Calculated properties

| Compound | Case | Theory | Remark | Effective polar-mode frequency [cm⁻¹] |
|---|---|---|---|---|
| lanthanum-doped tetragonal HfO<sub>2</sub> (P42/nmc) with a dopant cation fraction of 12.5%, compensating oxygen vacancies at a site fraction of 3.12% and the dopants filling neighboring cation planes one by one along the polar phase's c direction | stress-free, Hf28La4O62 cell | r2SCAN+rVV10 | the tetragonal cell is distorted, and is tetragonal only on average; the cell is held, and may deform if free; the atoms moved further after the cell was relaxed, which leaves some stress | 211 |